Calculated properties

Si on C's site near the interface of nitrided SiO2 on the polar faces of 4H-SiC, 6.4 Å into the 4H-SiC from interface 1, the Si face, (0001), of 4H-SiC against nitrided SiO2, at a site bonded to 4 Si / hybrid DFT (HSE06) (remark: one site in one model; this method missed its lab check) / vertical level above valence band of 4H-SiC (charge +1 to 0): 0.78 eV / relaxation energy after the vertical transition (charge +1 to 0): 0.38 eV / vertical level above valence band of 4H-SiC (charge 0 to +1): 0.09 eV / relaxation energy after the vertical transition (charge 0 to +1): 0.31 eV / mass-weighted displacement ΔQ between the charge states (+1/0): 1.3 amu^½ Å